DFT results

We ran r²SCAN, against HSE06's band edges on Sb replacing Te in chalcopyrite CuAlTe2 and found that its defect's deepest level, from the nearer band edge is 0.17 eV and its dopant acceptor level above the valence-band top is 0.17 eV.
We ran r²SCAN with the RPA's correction on a neutral vacant O site in IrO3 (No. 167) and found that its energy of a vacancy of O with the RPA's correction is 2.08 eV.
When GdCuSi (No. 194) is calculated with r²SCAN, the volume is 19.1 Å³ per atom.
When ZrSnO4 (No. 13) is calculated with r²SCAN+rVV10, the mean electron effective mass is 0.89 electron masses.
We ran r²SCAN on the (21-31) surface of PrAg2Al3 (No. 191) and found that its surface energy is 1.22 J/m².
We ran r²SCAN on the (111) surface of double perovskite Ca2InTaO6 and found that its surface energy is 1.38 J/m².
We ran r²SCAN+rVV10 on cubic SrTiO3 (No. 221) and found that its density is 5.14 g/cm³, its energy above competing phases is -53 meV/atom and its cohesive energy is 6.61 eV/atom. In the lab, SrTiO3 (Pm-3m) shows a density of 5110 kg/m³, or 5.11 g/cm³ (298 K).
When Nd5Ir2 (No. 15) is calculated with r²SCAN (remark: 4f moments left out), the net magnetic moment is 0.00 μB per atom.